Simulation summary

Within PBEsol, Al₃PSb₂ in P3m1, trigonal (+0.8% uniaxial strain along [0001]) is found to have a strain energy of 0.540 meV/atom and an axial stress under uniaxial loading (tensile positive) of 0.849 GPa.
Within r2SCAN, bismuth niobate (BiNbO₄) in Cmc2₁, orthorhombic (+1.5% uniaxial strain along [010]) is found to have a strain energy of 1.056 meV/atom and an axial stress under uniaxial loading (tensile positive) of 1.594 GPa.
Ti3Co2Ir3 in P-62m (-3.6% uniaxial strain along [0001]) was studied in CHGNet 0.3.0 (machine-learned potential), where its strain energy equals 5.672 meV/atom and its axial stress under uniaxial loading (tensile positive) equals -4.047 GPa.
Within PET-MAD-S 1.6 (machine-learned potential), TiW₂SiC₄ in P3m1, trigonal (+1% biaxial strain in the (0001) plane) is found to have a strain energy of 1.725 meV/atom and an average in-plane stress (tensile positive) of 2.199 GPa.
Within PBEsol, Sn₄GeSi₃ in R3m, rhombohedral (+4.5% shear strain between [1-100] and [0001]) is found to have a strain energy of 4.285 meV/atom and a shear stress τ of 1.141 GPa.
2H-tungsten diselenide (-1% uniaxial strain along [11-20]) was studied in rev-vdW-DF2, where its strain energy equals 1.400 meV/atom and its axial stress under uniaxial loading (tensile positive) equals -1.911 GPa.
InGa4AlSb6 in P3m1 (-4.5% uniaxial strain along [11-20]) was studied in r2SCAN, where its strain energy equals 16.80 meV/atom and its axial stress under uniaxial loading (tensile positive) equals -4.021 GPa.
Within rigid-ion Morse (force field), MgZnO2 in R3m (-1% biaxial strain in the (0001) plane) is found to have a strain energy of 1.741 meV/atom and an average in-plane stress (tensile positive) of -2.389 GPa.
Sn₂Be₂PAs₃ in C2, monoclinic (+1.5% biaxial strain in the (001) plane) was studied in PBEsol, where its strain energy equals 3.953 meV/atom and its average in-plane stress (tensile positive) equals 1.951 GPa.
Within r2SCAN, Cs4TlI4Cl in I4 (+1.6% uniaxial strain along [100]) is found to have a strain energy of 0.640 meV/atom and an axial stress under uniaxial loading (tensile positive) of 0.240 GPa.
SiGe in P6̄m2, hexagonal (-0.5% biaxial strain in the (0001) plane) was studied in Tersoff (force field), where its strain energy equals 0.673 meV/atom and its average in-plane stress (tensile positive) equals -1.020 GPa.
Within PET-MAD-S 1.6 (machine-learned potential), Ru₂TiGe in Fm3̄m, cubic (+1.8% shear strain between [110] and [001]) is found to have a strain energy of 1.471 meV/atom and a shear stress τ of 1.857 GPa.